According to r2SCAN+rVV10, B3 (zinc blende) Al0.67Sc0.33N substitutionally doped with 2.08 cation% Be and 2.08 anion% O (stress-free, one quasi-random Al31Sc16BeN47O cell) has an ECN of N of 3.8, an average bond length of N of 1.942 Å, an ECN of O of 2.7 and an average bond length of O of 1.870 Å.